First-principles data

When monoclinic Sc2Hf2O7 in C2/m, monoclinic is calculated with r2SCAN, the formation energy from the elements is -3.67 eV atom⁻¹. When tetragonal Al2B3N5 in I-4m2, tetragonal is calculated with r2SCAN, the lattice parameter a is 2.743 Å, the unit-cell parameter c is 20.08 Å, the density is 3.439 g/cm3, the mean nearest-neighbour distance is 1.682 Å, the d_min(N–first shell) is 1.623 Å and the longest N bond length in the first coordination shell is 1.818 Å. When orthorhombic Sr2Ag in Pnnm, orthorhombic is calculated with HISS, the theoretical band gap is 0.00 eV. When rhombohedral ordered CdS0.25Se0.25Te0.5 in R3m, rhombohedral (biaxially strained by -1% in the (0001) plane) is calculated with PBEsol (remark: without LO-TO splitting), the ω_max(Γ) is 266 cm-1. When tetragonal Rb2RuClBr5 in I4mm, tetragonal (fixed Cs2RuClBr5 cell) is calculated with PET-OMat-S (machine-learned potential) (remark: without LO-TO splitting), the ω_max(Γ) is 282 cm-1. When trigonal Li2CaSe2 in P-3m1, trigonal is calculated with r2SCAN, the harmonic average of the effective mass of holes over crystal directions is 0.545 mₑ. We ran HISS on tetragonal Ti3AuRh2 in P4/mmm, tetragonal and found that its theoretical band gap is 0.00 eV. When triclinic Zn9AlGa2 in P-1, triclinic is calculated with PBEsol, the density of states N(E) averaged over approximately E_F ± 0.4 eV is 0.278 states/eV per atom, the highest phonon frequency at q = 0 for the cell used in the calculation is 282.3 cm-1 and the alloy formation enthalpy from the C2/m parent compounds Zn3Al and Zn3Ga is -1.105 meV atom⁻¹. When orthorhombic ScNiRh2B2 in Cccm, orthorhombic is calculated with PBEsol (remark: doubtful: the cell and its end members may not have kept one structure), the alloy formation enthalpy from the P6/mmm parent compounds ScRh3B2 and ScNi3B2 is 7.545 meV atom⁻¹. We ran PBEsol on monoclinic ordered Sc0.25In0.25Al0.5N in C2/m, monoclinic (biaxially strained by +1.6% in the (100) plane) and found that its E(ε) − E(0) is 7.994 meV atom⁻¹ and its ⟨σ_∥⟩ (tension positive) is 7.938 GPa. When orthorhombic Na4CuI5 in Immm, orthorhombic is calculated with evGW0@r2SCAN, the theoretical band gap is 3.56 eV. When monoclinic Zn3STeSe in Cc, monoclinic is calculated with Stillinger-Weber (force field), the shear modulus (VRH average) is 34.17 GPa, the Young's modulus (Voigt–Reuss–Hill average) is 89.82 GPa, the highest phonon frequency at q = 0 for the cell used in the calculation is 428.4 cm-1, the alloy formation enthalpy from the Cc parent compounds Zn3SSe2 and Zn3STe2 is 11.34 meV atom⁻¹, the Poisson's ratio (Voigt–Reuss–Hill average) is 0.314 and the longitudinal sound speed in the polycrystalline material is 4.988 km s⁻¹. When YAgS2 in P2/m is calculated with r2SCAN, the cell volume per atom is 23.4 A^3/atom. We ran LDA on orthorhombic Au2AgAl in Cmmm, orthorhombic and found that its density of states N(E) averaged over approximately E_F ± 0.2 eV is 0.264 states/eV per atom and its ⟨v_F⟩ is 10.50 10⁵ m/s. When ZrTi2Pt3Si3 in P3m1 is calculated with PBEsol, the theoretical band gap is 1.04 eV. We ran BLYP on Sr2MnO2F2 in I4/mmm (on the lattice of Sr2CuO2F2) and found that its net magnetic moment μ is 0.47 μ_B/atom. When BaPtZnGe2 in I-4m2 is calculated with HSE06 (remark: without LO-TO splitting), the ω_max(Γ) is 197 cm-1. When cubic FeRh2In in Fm-3m, cubic is calculated with MS-PBEl, the net magnetic moment μ is 1.09 μ_B/atom. We ran PBEsol on rhombohedral LuWN3 in R3c, rhombohedral and found that its static ε_r is 64.2. When rhombohedral hafnium diselenide in R-3m, rhombohedral (external pressure of 2 GPa) is calculated with HSE06+D3, the lattice parameter a is 3.700 Å, the unit-cell parameter c is 18.49 Å, the density is 7.646 g/cm3, the mean nearest-neighbour distance is 2.646 Å, the d_min(Se–first shell) is 2.646 Å and the longest Se bond length in the first coordination shell is 2.646 Å. As measured, HfSe2 (P-3m1) at ambient pressure has a density of 7.46 g/cm³. When cubic TaRuCoZn in F-43m, cubic is calculated with r2SCAN+rVV10, the formation energy from the elements is -0.30 eV atom⁻¹. When hexagonal cadmium sulphide in P63mc, hexagonal (external pressure of 3 GPa) is calculated with PBEsol, the dilatation ΔV/V is -4.309 %. We ran PBEsol on rhombohedral MnCo2Zn4 in R-3m, rhombohedral and found that its bulk modulus is 140 GPa. We ran PBEsol on monoclinic AlNbO4 in C2/m and found that its Debye temperature Θ_D from the average sound velocity is 623.1 K.